TiNb$_2$Mo$_3$ [Amm2, no. 38]
functional: HSE06 hybrid DFT
density of states within about 0.2 eV of the Fermi level: 0.830 states/eV per atom

TiSiSb [P4/nmm], (100) surface, 10.8 Å film
functional: DFT-LDA
density of states within about 0.2 eV of the Fermi level: 0.663 states/eV per atom

CaYAuGe [F$\bar{4}$3m, no. 216]
functional: r2SCAN meta-GGA
density of states within about 0.2 eV of the Fermi level: 0.281 states/eV per atom
mean Fermi velocity: 4.781 10⁵ m/s

(110) Nb$_3$Ag$_2$ surface [I4/mmm, no. 139], thickness t = 4.7 Å
functional: HSE06 hybrid DFT
density of states within about 0.2 eV of the Fermi level: 0.648 states/eV per atom

Mo$_2$VS$_3$Se$_3$ [Cm, no. 8], two-dimensional structure, number of layers: 2
functional: r2SCAN+D3(BJ)
density of states within about 0.2 eV of the Fermi level: 0.402 states/eV per atom

SrCa2Al, (110) film, about 8 Å thick (on the ordered crystal's own axes), with Y for the outermost Ca
functional: DFT (PBEsol)
density of states within about 0.2 eV of the Fermi level: 1.212 states/eV per atom

TiSe2 [R-3m], sheet, 3 layers
functional: r2SCAN+D3(BJ)
density of states within about 0.2 eV of the Fermi level: 0.232 states/eV per atom

NiCu [R$\bar{3}$m, no. 166]
functional: r2SCAN+rVV10
density of states within about 0.2 eV of the Fermi level: 0.915 states/eV per atom
mean Fermi velocity: 3.271 10⁵ m/s
spin polarisation near the Fermi level: -66.57 %
largest spin moment on one atom: 0.691 μB